cubic SiC2N4 in Pn-3m was studied in PET-MAD-S 1.6+D3(BJ) (machine-learned potential), where its volume equals 20.7 Å³/atom.

Within BEEF-vdW, Co2NiIn3 in C2/m is found to have a volume of 16.3 Å³/atom.